First-principles data

crystal & space group & case & theory & result \\
\hline
tetragonal LaV$_{2}$Si$_{2}$C & P4/mmm & +2.4% shear strain between [100] and [001] & DFT (r2SCAN) & mean distance to the nearest neighbour 2.325 Å; shortest distance from La to its first shell of neighbours 2.791 Å; longest distance from La to its first shell of neighbours 3.495 Å \\
orthorhombic V$_{2}$MoC$_{2}$ & Cmc2$_{1}$ & on the lattice of V2CrC2 & DFT (r2SCAN) & mean distance to the nearest neighbour 1.982 Å; mean distance from the Mo site to its 4 nearest neighbours 2.153 Å \\
tetragonal In$_{2}$GaSbAs$_{4}$ & I$\bar{4}$2m & on the lattice of In2GaAlAs4 & DFT (r2SCAN) & mean distance to the nearest neighbour 2.461 Å; mean distance from the Sb site to its 4 nearest neighbours 2.714 Å \\
trigonal Ti$_{2}$ZrSeTe$_{5}$ & P3m1 & on the lattice of Hf2ZrSeTe5 & r²SCAN+D3(BJ) & mean distance to the nearest neighbour 2.793 Å; mean distance from the Ti site to its 6 nearest neighbours 2.762 Å \\
monoclinic AuGaSe$_{2}$ & C2/m & on the lattice of AuAlSe2 & DFT (r2SCAN) & mean distance to the nearest neighbour 2.435 Å; mean distance from the Ga site to its 6 nearest neighbours 2.559 Å \\
monoclinic Cd$_{3}$Sn$_{2}$Se$_{2}$Te$_{3}$ & C2/m & on the lattice of Pb3Sn2Se2Te3 & DFT (PBEsol) & mean distance to the nearest neighbour 2.829 Å; mean distance from the Cd site to its 6 nearest neighbours 3.063 Å \\
tetragonal ordered Ge$_{0.5}$Si$_{0.5}$O$_{2}$ & P$\bar{4}$2$_{1}$m & +1.6% biaxial strain in the (001) plane, other dimensions held & DFT (r2SCAN) & mean distance to the nearest neighbour 1.795 Å; shortest distance from O to its first shell of neighbours 1.779 Å; longest distance from O to its first shell of neighbours 1.925 Å \\
orthorhombic C$_{8}$H$_{10}$ & Pbca & -4.5% biaxial strain in the (100) plane, other dimensions held & HSE06+D3 & mean distance to the nearest neighbour 1.099 Å; shortest distance from C to its first shell of neighbours 1.065 Å; longest distance from C to its first shell of neighbours 1.202 Å \\
trigonal Sn$_{2}$BO$_{3}$Br & P321 & on the lattice of Pb2BO3Br & DFT (r2SCAN) & mean distance to the nearest neighbour 1.923 Å; mean distance from the Sn site to its 3 nearest neighbours 2.259 Å \\
rhombohedral ZrTiPd$_{2}$Si$_{2}$ & R3m & +2.4% biaxial strain in the (11-20) plane, other dimensions held & hybrid DFT (HSE06) & mean distance to the nearest neighbour 2.563 Å; shortest distance from Si to its first shell of neighbours 2.531 Å; longest distance from Si to its first shell of neighbours 3.049 Å \\
K2CdTiO4 & I-4 & +3.38% shear strain between [001] and [110] & DFT (r2SCAN) & mean distance to the nearest neighbour 2.085 Å; shortest distance from O to its first shell of neighbours 1.821 Å; longest distance from O to its first shell of neighbours 1.829 Å \\
ε-InSe & P-6m2 & +3.6% uniaxial strain along [11-20], other dimensions held & HSE06+D3 & mean distance to the nearest neighbour 2.647 Å; shortest distance from In to its first shell of neighbours 2.647 Å; longest distance from In to its first shell of neighbours 2.798 Å \\
Mg$_{2}$Ni$_{3}$Si Laves phase & - & -3% uniaxial strain along [0001], other dimensions held & DFT (r2SCAN) & mean distance to the nearest neighbour 2.393 Å; shortest distance from Ni to its first shell of neighbours 2.276 Å; longest distance from Ni to its first shell of neighbours 2.813 Å \\
trigonal Sr$_{3}$Ag$_{2}$Zn$_{2}$As$_{4}$ & P$\bar{3}$m1 & on the lattice of Sr3Ag2Zn2P4 & DFT (r2SCAN) & mean distance to the nearest neighbour 2.684 Å; mean distance from the As site to its first shell of neighbours 2.525 Å \\
trigonal Hf$_{6}$AlGaN & P3m1 & on the lattice of Hf6InGaN & DFT (r2SCAN) & mean distance to the nearest neighbour 2.421 Å; mean distance from the Al site to its 12 nearest neighbours 3.100 Å \\
orthorhombic Ba$_{5}$ZnCd$_{5}$ & Amm2 & +2% biaxial strain in the (001) plane, other dimensions held & DFT (r2SCAN) & mean distance to the nearest neighbour 3.302 Å; shortest distance from Zn to its first shell of neighbours 2.850 Å; longest distance from Zn to its first shell of neighbours 2.852 Å \\
cubic cesium hexafluoroplatinate(IV) & Fm$\bar{3}$m & on the lattice of Cs2NiF6 & DFT (PBEsol) & mean distance to the nearest neighbour 2.214 Å; mean distance from the Pt site to its 6 nearest neighbours 1.952 Å \\
La6FeCoSn2 & I4mm & -3% uniaxial strain along [100], other dimensions held & DFT (PBEsol) & mean distance to the nearest neighbour 2.752 Å; shortest distance from Co to its first shell of neighbours 2.572 Å; longest distance from Co to its first shell of neighbours 2.606 Å \\
orthorhombic Fe$_{2}$IrZn & Cmmm & spins 120° spiral & DFT (PBEsol) & mean distance to the nearest neighbour 2.565 Å \\
Mg2Au2Ga & Immm & +3% biaxial strain in the (010) plane, other dimensions held & DFT (r2SCAN) & mean distance to the nearest neighbour 2.734 Å; shortest distance from Mg to its first shell of neighbours 2.899 Å; longest distance from Mg to its first shell of neighbours 3.683 Å \\
tetragonal Zr$_{2}$N$_{2}$O & I4/mmm & +3% biaxial strain in the (100) plane, other dimensions held & DFT (PBEsol) & mean distance to the nearest neighbour 2.074 Å; shortest distance from N to its first shell of neighbours 2.177 Å; longest distance from N to its first shell of neighbours 2.204 Å \\
orthorhombic BaCaTi$_{2}$O$_{6}$ & Pmm2 & +2.4% biaxial strain in the (100) plane, other dimensions held & hybrid DFT (HSE06) & mean distance to the nearest neighbour 1.999 Å; shortest distance from Ca to its first shell of neighbours 2.354 Å; longest distance from Ca to its first shell of neighbours 3.037 Å \\
tetragonal ordered K$_{0.6}$Na$_{0.4}$Br & I4/mmm & on the lattice of K3In2Br5 & DFT (r2SCAN) & mean distance to the nearest neighbour 3.240 Å; mean distance from the Na site to its 6 nearest neighbours 3.278 Å \\
monoclinic In$_{3}$Al$_{3}$S$_{2}$Te$_{4}$ & Cm & on the lattice of In3Ga3S2Te4 & r²SCAN+D3(BJ) & mean distance to the nearest neighbour 2.572 Å; mean distance from the Al site to its 4 nearest neighbours 2.549 Å \\
rhombohedral KTlMnSnI$_{6}$ & R3 & on the lattice of TlAgMnSnI6 & hybrid DFT (HSE06) & mean distance to the nearest neighbour 3.005 Å; mean distance from the K site to its 6 nearest neighbours 3.482 Å \\
rhombohedral CdHg$_{2}$Zn$_{2}$Se$_{5}$ & R3m & on the lattice of CdHg2Zn2S5 & DFT (r2SCAN) & mean distance to the nearest neighbour 2.436 Å; mean distance from the Se site to its 4 nearest neighbours 2.476 Å \\
GaIn3AlN5 & R3m & on the lattice of ScIn3AlN5 & DFT (r2SCAN) & mean distance to the nearest neighbour 2.047 Å; mean distance from the Ga site to its 4 nearest neighbours 2.042 Å \\
Ti2TaMoGeSi & Pm & +2.4% shear strain between [001] and [010] & DFT (r2SCAN) & mean distance to the nearest neighbour 2.549 Å; shortest distance from Ta to its first shell of neighbours 2.612 Å; longest distance from Ta to its first shell of neighbours 2.729 Å \\
hexagonal Sr$_{6}$Ca$_{6}$SnSi$_{5}$ & P$\bar{6}$ & +1.5% biaxial strain in the (0001) plane, other dimensions held & DFT (r2SCAN) & mean distance to the nearest neighbour 3.233 Å; shortest distance from Sn to its first shell of neighbours 3.231 Å; longest distance from Sn to its first shell of neighbours 3.524 Å \\
orthorhombic InRu$_{2}$P & Cmcm & on the lattice of MgRu2P & DFT (r2SCAN) & mean distance to the nearest neighbour 2.391 Å; mean distance from the In site to its 13 nearest neighbours 2.884 Å \\
cubic CuRh$_{2}$Se$_{4}$ & Fd$\bar{3}$m & -2.25% biaxial strain in the (100) plane, other dimensions held & DFT (r2SCAN) & mean distance to the nearest neighbour 2.372 Å; shortest distance from Rh to its first shell of neighbours 2.456 Å; longest distance from Rh to its first shell of neighbours 2.462 Å \\
orthorhombic Cd$_{2}$MnPN$_{4}$ & Amm2 & on the lattice of Zn2MnPN4 & DFT (PBEsol) & mean distance to the nearest neighbour 1.765 Å; mean distance from the Cd site to its 4 nearest neighbours 2.084 Å \\